First-principles data

Task: estimate the RPBE at r²SCAN's lattice result for a N–C defect pair (N_O–C_O) in alpha-Al₂O₃ (space group R3̄c, no. 167) (defect charge -1, C1 point symmetry).
Answer: d(C–N) at the defect 1.823 angstrom and mean separation of the defect's nitrogen atom from 2 neighbouring aluminum atoms 1.849 angstrom

Q: What does PBEsol give for adsorbed atomic F on the (100) surface of Cu (space group Fm-3m) (unreconstructed, with the step along [011], on the vicinal (9 -1 1) surface with terraces 11.4 Å wide, one F per 7.6 Å of step, with F in the terrace's middle, bonded to 4 Cu of the terrace) (remark: not checked against measurements)?
A: The ΔE vs. lowest-energy terrace site is 0.00 eV.

Task: estimate the harmonic transition-state theory on r²SCAN+rVV10//rev-vdW-DF2 result for SiH₂Cl₂* → SiH₂Cl* + Cl* on Si-terminated C54-TiSi₂(111) with 8.8 Br/nm² preadsorbed (cell cross-section 1.36 nm^2) (remark: the same calculation in rev-vdW-DF2 missed its lab check on clean surfaces' barriers; the surface itself rearranges; the layer rearranges into a lower form than its reference; the layer has a lower arrangement that the search missed; counts from the reactant's rearranged layer; the top may be too high, as its layer is in a higher form than the reactant's; the search may have missed a lower arrangement of the layer; may include a further rebuilding of the surface; the layer is metastable; only an estimate, as no saddle converged).
Answer: log10 k_fwd (s⁻¹) at 200 °C -23.3, log10 k_fwd (s⁻¹) at 300 °C -17.2 and log10 k_fwd (s⁻¹) at 400 °C -13.0

Q: What does PBEsol give for Li-Si co-doped wurtzite AlN with 4.17% Li and 8.33% Si on the cation sites (zero external stress, random alloy modelled by one Al₄₂Si₄Li₂N₄₈ SQS, no domain walls) (remark: not checked against measurements)?
A: The 33 component of the piezoelectric stress tensor e is 1.57 C/m², the 31 component of the piezoelectric stress tensor e is -0.61 C/m², the 15 component of the piezoelectric stress tensor e is -0.33 C/m² and the effective e31 of a clamped film is -1.09 C/m².

Q: What does ωB97M-V//r²SCAN+rVV10 give for dicarbonyl(cyclopentadienyl)(ethyl)ruthenium adsorbed on hydroxylated monoclinic ZrO₂ (1̄11) surface with a bridging OH density of 4.5 nm⁻² (simulation cell cross-section 1.33 nm²) (remark: not checked against measurements)?
A: The adsorption energy for molecular (undissociated) adsorption, negative if favorable is -0.96 eV.

Q: What does ωB97M-V//ωB97X-D3(BJ) give for the gas-phase dissociative electron attachment e⁻ + S(OH)(OEt) → S(OH) + OEt⁻ (remark: not checked against measurements)?
A: The reaction threshold energy from thermochemistry at 0 K is 1.18 eV.

Q: What does transition-state theory on ωB97M-V//r²SCAN+rVV10 give for the reaction O-H* + HfCp(NMe2)3 → O-Hf(C5H5)(NMe2)2* + HNMe2 (HfCp(NMe2)3 = (cyclopentadienyl)tris(dimethylamido)hafnium) at a full inhibitor layer of ethanol (bound by EtOH + OH* → C2H5O* + H2O; 5.9 per nm²), less one molecule per cell, on amorphous HfO2 with 6.7 OH per nm² (1.19 nm² cell, gas at 10 Pa) (remark: not checked against measurements; one patch of a glass that a learned potential made; with estimated vibrations)?
A: The log10(net TOF / s⁻¹) at 150 °C, without competing reactions is -21.9, the log10(net TOF / s⁻¹) at 250 °C, without competing reactions is -19.1 and the log10(net TOF / s⁻¹) at 350 °C, without competing reactions is -17.2.

Q: What does r²SCAN+rVV10 give for the etch step *IrO2 + *O → IrO3(g) (the Ir is an adatom, and takes O from the terrace) on O-covered Ir(111) (3.9 O atoms per nm² on the terrace) (1.02 nm^2 surface supercell) (remark: the open-shell product is less sure)?
A: The ZPE correction to ΔEr to the separated products is -0.05 eV.

Q: What does HSE06 give for a W interstitial defect (Wᵢ) in wurtzite AlN (remark: a lower state may be missing; the guest may have taken a host atom's site; a further charge may be stable; this method missed its lab check)?
A: The max. stable charge state q is 5 e.

Q: What does LAK on r²SCAN geometries give for an O atom (neighbours Ga at 1.78 Å (which has 3 O), Zn at 1.93 Å (4 O), Zn at 1.99 Å (4 O); 2.95 Å from the defect) at an O vacancy (charge +1; the missing O was bonded to 2 Ga and 1 Zn; nearest metals Ga at 1.7 Å, Ga at 1.7 Å, Zn at 2.2 Å, Zn at 2.7 Å and Zn at 3.6 Å) in gallium zinc oxide (amorphous, 1 Ga per 2 Zn) (remark: not checked against measurements; a learned potential made the glass; this form is never the stable one in HSE06)?
A: The one-third of the trace of the ¹⁷O hyperfine tensor is -23.1 MHz, the principal ¹⁷O hyperfine coupling constant of smallest magnitude is -11.3 MHz, the principal value of A(¹⁷O) with the second-largest magnitude is -11.7 MHz and the largest-magnitude ¹⁷O A-tensor principal component is -46.4 MHz.

Task: estimate the PBEsol + Landauer transport result for the hcp Ru(0001) / C54 TiSi2(001) junction (listed from the bottom up, matched at 3:1 surface cells, strained by up to 1%, close-packed rows parallel, with a the shortest axis and c the longest) (remark: the same calculation in r2SCAN missed its lab check on sharp joins of pure metals; an idealized interface).
Answer: ASR (area-specific resistance) 1.63 fΩ m², electron reflection coefficient R (mean), bottom Ru side incidence 79.1 %, mean R for electrons entering the interface from the upper TiSi₂ 34.7 % and areal Landauer conductance 0.3483 ×10¹⁵ S/m²

Task: estimate the RPBE result for BaTiO₃ (space group P4mm, no. 99) (tetragonal perovskite structure, in tension along [100], other stresses relaxed) (remark: the same calculation in r2SCAN missed its lab check; in r2SCAN the structure is unstable, or nearly so, even before it's strained; earlier instabilities weren't tested).
Answer: ideal tensile strength (first maximum of the true stress) 15.8 GPa

Task: estimate the ωB97M-V//ωB97X-D3(BJ) result for the gas-phase dissociative electron attachment e⁻ + W(CO)4(SMe2) → W(CO)3(SMe2)⁻ + CO (remark: not checked against measurements).
Answer: reaction threshold energy from thermochemistry at 0 K 0.69 eV

Q: What does ωB97M-V//ωB97X-D3(BJ) give for the gas-phase dissociation CF3C≡CF⁻ → C3F3 + F⁻ (parent molecule: tetrafluoropropyne) (remark: not checked against measurements)?
A: The energy of dissociation at 0 K is 2.44 eV.

Q: What does RPBE on r²SCAN+rVV10 geometries give for one Cs atom on free-standing graphene with a divacancy (remark: the same calculation in r2SCAN+rVV10 missed its lab check)?
A: The adsorption energy at the most stable site, relative to the isolated atom (positive = bound) is 1.95 eV, the energy at the top of the pass-through barrier, relative to the atom far from the sheet is 6.38 eV, the energy relative to an adatom on the pristine sheet at its deepest site is -0.85 eV and the transition-state energy for passing through the sheet, relative to an adatom on the pristine sheet is 7.48 eV.

Task: estimate the a collision-limit estimate on ωB97M-V//PBE0-D3(BJ) result for the gas-phase reaction MoCpEt(CO)3 → MoCp(CO)3 + Et (remark: not checked against measurements).
Answer: log10 of an upper bound on the high-pressure rate constant in s⁻¹ at 200 °C 1.3, log10 of an upper bound on the high-pressure rate constant in s⁻¹ at 300 °C 4.6 and log10 of an upper bound on the high-pressure rate constant in s⁻¹ at 400 °C 6.9

Task: estimate the r²SCAN+rVV10 result for vacancy-compensated Mn-doped HfO₂ (monoclinic, P21/c) with 3.12% Mn on cation sites and 1.56% vacancies on O sites (fully relaxed Hf₃₁MnO₆₃ supercell, one special quasi-random structure).
Answer: mean qB(Mn) 1.51 e, mean qB(Hf) 2.72 e and mean qB(O) -1.36 e

Q: What does r²SCAN+rVV10//rev-vdW-DF2 give for the reaction SiH2Cl* → SiHCl* + H* on Ru(0001) (remark: not checked against measurements)?
A: The surface reaction energy ΔE, each adsorbate in its own cell is -0.18 eV.

Task: estimate the LAK on r²SCAN geometries result for an O atom (of a hydroxyl; neighbours Zn at 1.94 Å (which has 4 O), Ga at 1.96 Å (5 O), Zn at 2.23 Å (5 O); H at 0.978 Å; 0.98 Å from the defect) at interstitial H (charge +1; as a hydroxyl; nearest metals Ga at 2.3 Å, Zn at 2.4 Å, Ga at 2.5 Å, Zn at 2.7 Å and Ga at 2.9 Å) in amorphous In-Ga-Zn oxide (In:Ga:Zn = 1:2:1) (remark: such values missed their lab check; a learned potential made the glass; the sign means little, as η is near 1).
Answer: ¹⁷O C_Q -5.50 MHz and η (EFG) 0.89

Task: estimate the PBEsol result for Be-Sn co-doped wurtzite GaN with 8.33% Be and 8.33% Sn on the cation sites (zero external stress, random alloy modelled by one Ga₄₀Be₄Sn₄N₄₈ SQS, no domain walls) (remark: not checked against measurements).
Answer: elastic stiffness C11 331 GPa, elastic stiffness C12 122 GPa, elastic stiffness C13 91 GPa, elastic stiffness C33 360 GPa and elastic stiffness C44 87 GPa

Task: estimate the ωB97X-D3(BJ) result for the pre-reaction complex of the gas-phase ligand exchange RhCl(PF₃)₂ + SiH₃N(CH₃)₂ → Rh(N(CH₃)₂)(PF₃)₂ + SiH₃Cl (spin singlet).
Answer: relative entropy at 298 K and 1 bar (vs. separated reactants) -204.9 J/(mol K) and net Hirshfeld charge on the first reactant moiety -0.14 e

Q: What does RPBE//r²SCAN+rVV10 give for the reaction Al* + 3 F* + Zn(C2H5)2(g) → AlF2(C2H5)(g) + ZnF(C2H5)(g) at the added Al atom (originally bonded to 5 F) on α-AlF3(01-12) with one added AlF3 unit (1.92 nm² cell) (remark: r2SCAN+rVV10 missed its lab check on which materials etch)?
A: The overall reaction energy per atom removed is 2.28 eV.

Task: estimate the HSE06 (relaxed in HSE06) result for a water molecule taken up intact or as two OH groups by an amorphous oxide of indium, gallium and zinc in the atomic ratio 2:1:3 (at a site beside a void where it rests at charge 0 as two hydroxyls, with O bonded to Zn at 1.92 Å, Zn at 2.01 Å, In at 2.25 Å, and O bonded to Zn at 1.92 Å, Zn at 2.06 Å, Zn at 2.20 Å, Fermi level at the conduction band minimum, against water vapour) (remark: a learned potential made the glass; not checked against measurements, and a related check on crystals missed; without dispersion; one site in one model).
Answer: formation energy at charge 0 -0.62 eV

Q: What does r²SCAN+rVV10 give for the reaction SiMe3(NMe2) → SiMe3* + NMe2* (dissociative adsorption) on bare InP(110) (1.47 nm² cell)?
A: The r(Si-P), bond formed, in the product geometry is 2.27 angstrom and the r(N-In), bond formed, in the product geometry is 2.08 angstrom.

Q: What does ωB97X-D3(BJ) give for gaseous GeMe3(NMe2)⁺ (doublet, cation of: (dimethylamino)trimethylgermane)?
A: The Hirshfeld charge on Ge is 0.50 e, the Hirshfeld fragment charge per coordinated methyl group is 0.00 e, the Hirshfeld charge of the dimethylamido group is 0.50 e, the Hirshfeld atomic spin population of germanium is 0.02, the sum of Hirshfeld atomic spin populations within each CH3 ligand is 0.02 and the dimethylamido ligand spin population from Hirshfeld analysis is 0.94.

Task: estimate the r2SCAN result for a H–Mg defect pair (Hᵢ–Mg_Si) in beta-Si₃N₄ (space group P6₃/m, no. 176) (charge 0, Cs symmetry, local vibrational mode: the 3rd highest of 3 found about its light atoms, mostly of atoms other than the defect's H, in a phonon gap) (remark: its lab check passed, but had no case like this; may lie within the host's longitudinal optical band).
Answer: wave number within the harmonic approximation 768 cm⁻¹ and ν̃_harm (¹⁴N → ¹⁵N at an N 1.03 Å from the defect H) 757 cm⁻¹

Task: estimate the rev-vdW-DF2 result for a parallel bilayer of SnS2 on H-MoTe2 in AbA AbC stacking (sites lettered from the bottom, anions in capitals, strained to a common lattice) (remark: not checked against measurements; rough, as the gap is nearly or fully closed; sensitive to the choice of valence shells).
Answer: relative energy vs. AbA BcA stacking 94.57 meV per unit cell and spacing of the atomic planes bounding the van der Waals gap 3.838 angstrom

Q: What does r²SCAN+rVV10 give for polar orthorhombic (Pca21) ZrO₂ with Al on 6.25% of the cation sites and W on 3.12% of the cation sites (fully relaxed Zr₂₉Al₂WO₆₄ supercell, one special quasi-random structure)?
A: The average low-frequency dielectric constant at constant strain is 28.2, the clamped static relative permittivity along a (long axis) is 20.5, the static dielectric constant along b at fixed strain is 29.7 and the static dielectric constant parallel to the polarization axis c at constant strain is 34.5.

Q: What does r²SCAN+rVV10//rev-vdW-DF2 give for the surface reaction CH₂CCH(a) → CH₂CC(a) + H(a) on the N termination of ε-TaN(101̄1) (remark: the same calculation in rev-vdW-DF2 missed its lab check)?
A: The Ea from the adsorbed reactant is 1.17 eV.

Task: estimate the r2SCAN result for S substituting for Si at the coincidence interface of C54 TiSi2(001) with Si-terminated 3C-SiC(111) (substituting on the most compressed Si site, one solute atom per 0.59 nm², matched at 3:7 surface cells, rotated by 10.7°, SiC strained by 1.6% and 1%, with a the shortest axis and c the longest) (remark: not checked against measurements; an idealized interface, with no sites tried inside the SiC).
Answer: impurity segregation energy with respect to a substitutional lattice site in bulk TiSi₂ (negative if bound) -0.01 eV

Q: What does unimolecular rate theory on r²SCAN-D4//PBE0-D3(BJ) give for gaseous SiI2(CH3)2 (at 10 Pa with 100 Pa N₂ as the bath gas) (remark: the same calculation in ωB97M-V missed its lab check on main-group rates; faster routes may be missing)?
A: The log10 of an upper bound on the total one-step unimolecular decomposition rate in s⁻¹ at 100 °C is -25.1, the log10 of an upper bound on the total one-step unimolecular decomposition rate in s⁻¹ at 200 °C is -16.2, the log10 of an upper bound on the total one-step unimolecular decomposition rate in s⁻¹ at 300 °C is -10.3, the log10 of an upper bound on the total one-step unimolecular decomposition rate in s⁻¹ at 400 °C is -6.2 and the lower bound on the temperature at which the total one-step unimolecular decomposition rate reaches 0.01 s⁻¹ is 545 °C.

Q: What does HSE06 ΔSCF on r²SCAN+rVV10 geometries give for a Si atom (in H2ISi; bonded to 2 H and I, and to Ge of the surface) of reacted SiH2I2 (split into H2ISi (on Ge) and I (on Ge)) on pristine p(2×2)-reconstructed Ge(100) with buckled dimers (surface coverage 0.78 nm⁻²) (remark: not checked against measurements; other products may be lower; less sure, as electrons probably drifted into a level that the hole pulls down)?
A: The Si 2p3/2 binding energy minus that of Si coordinated by 2 H and 2 I in gas-phase SiH₂I₂ is -2.41 eV.